Simulation summary

We ran HSEsol on the tetragonal TaRh<sub>2</sub>Al (100) surface [I4/mmm, #139] (10.1 Å thick film) and found that its density of states within about 0.2 eV of the Fermi level is 0.422 states/eV per atom.
When tetragonal La<sub>2</sub>ScZn [P4mm, #99] is calculated with SevenNet-l3i5 (machine-learned potential), the lowest optical phonon at the zone centre (negative if imaginary) is 47.14 cm⁻¹.
When the tetragonal CaPt<sub>2</sub>Ga<sub>2</sub> (100) surface [I4/mmm, #139] (8.2 Å thick film) is calculated with MS-B86bl (remark: doubtful: it includes the strain energy of another functional's geometry), the surface energy is 1.07 J/m2.
We ran r2SCAN meta-GGA on the (100) surface of PtAg2 [P2/m] (13.8 Å film) and found that its surface energy is 1.08 J/m2.
We ran PET-OMAD-S (machine-learned potential) on hexagonal InAl<sub>2</sub>C [P6<sub>3</sub>/mmc, #194] (remark: without LO-TO splitting) and found that its highest zone-center phonon is 544 cm-1.
When the orthorhombic TaW<sub>5</sub>Mo<sub>6</sub> (001) surface [Immm, #71] (20.1 Å thick film) is calculated with r2SCAN meta-GGA, the work function is 4.67 eV.
When IrRhGa8Al2 [I422] is calculated with vdW-DF3-opt1, the density of states within about 0.4 eV of the Fermi level is 0.359 states/eV per atom.
We ran DFT (PBEsol) on the hexagonal IrCo<sub>5</sub> (10-10) surface [P-62m, #189] (3.8 Å thick film) and found that its mean distance to the nearest neighbour is 2.364 Å, its distance between the film's outermost nuclei is 2.360 Å and its shortest distance between two atoms is 2.325 Å.
We ran HSE06 hybrid DFT on hexagonal Sr<sub>3</sub>IrN<sub>3</sub> [P6<sub>3</sub>/m, #176] and found that its density of states within about 0.4 eV of the Fermi level is 0.413 states/eV per atom.
We ran DFT (PBEsol) on the hexagonal Ni<sub>3</sub>GeSi (11-20) surface [P-6m2, #187] (11.4 Å thick film) and found that its density of states within about 0.2 eV of the Fermi level is 0.538 states/eV per atom.
We ran DFT (PBEsol) on monoclinic Ba<sub>2</sub>CPNBr<sub>2</sub> [Cm, #8] and found that its mean electronic relative permittivity is 3.951 and its long-wavelength refractive index (mean over directions) is 1.988.
When a substitutional Si impurity at the Al site (Si<sub>Al</sub>) in cubic RhCuAl<sub>2</sub> [Fm-3m, #225] (1 in every 16 substituted) is calculated with r²SCAN+SOC, the substitution energy is 0.85 eV.
We ran PET-OMAD-S (machine-learned potential) on monoclinic In<sub>2</sub>Ga<sub>2</sub>Al<sub>3</sub>N<sub>7</sub> [Cm, #8] and found that its bulk modulus is 171 GPa.
We ran r2SCAN meta-GGA on a neutral Po interstitial in RbIrPoO6 [P312] (27-atom cell) and found that its largest shift of a host atom is 0.395 Å.
We ran DFT (PBEsol) on monoclinic MgBeSe<sub>2</sub> [Cm, #8] and found that its elastic Debye temperature is 318.0 K.
We ran HSE06 hybrid DFT on the tetragonal V<sub>8</sub>W (100) surface [I4/mmm, #139] (8.9 Å thick film) (remark: doubtful: it includes the strain energy of another functional's geometry) and found that its surface energy is 2.67 J/m2.
When L21 VRu<sub>2</sub>Ga is calculated with HSE06 hybrid DFT, the density of states within about 0.4 eV of the Fermi level is 0.061 states/eV per atom.
We ran PET-OMat-S+D3(BJ) (machine-learned potential) on a substitutional Ge impurity at the N site (Ge<sub>N</sub>) (4-fold site) in monoclinic N<sub>2</sub>H<sub>3</sub>I<sub>3</sub> [P2<sub>1</sub>/m, #11] (1 in every 8 substituted) and found that its substitution energy is -2.01 eV.
When a neutral Cl antisite on the Ge site (Cl<sub>Ge</sub>) in a sheet of Y<sub>2</sub>GeCl<sub>2</sub> (45-atom supercell) is calculated with r2SCAN meta-GGA, the work function is 3.72 eV.
When a neutral Se monovacancy (V<sub>Se</sub>) (site 2 of 3) in trigonal Hf<sub>4</sub>SnS<sub>7</sub>Se<sub>3</sub> [P3m1, #156] (45-atom supercell) is calculated with rVV10 (remark: doubtful: the moment doesn't fit the electron count, so bands are partly filled on this k-mesh), the net spin moment of the cell is 1.582 μB and the largest spin moment on one atom is 0.210 μB.
When the rhombohedral Ru<sub>5</sub>Ni (10-10) surface [R32, #155] (5.3 Å thick film) is calculated with BEEF-vdW, the work function is 4.78 eV.
We ran r²SCAN+D3(BJ) on trigonal ZrPt<sub>2</sub>Se<sub>6</sub> [P-3m1, #164] and found that its lattice constant a is 3.738 Å and its lattice constant c is 16.73 Å.
When orthorhombic Cu<sub>2</sub>GeS<sub>3</sub> [Imm2, #44] is calculated with DFT-LDA, the density of states within about 0.4 eV of the Fermi level is 0.136 states/eV per atom.
We ran r2SCAN meta-GGA on CdSn3Te4 [Pm-3m] and found that its formation energy is -0.30 eV/atom.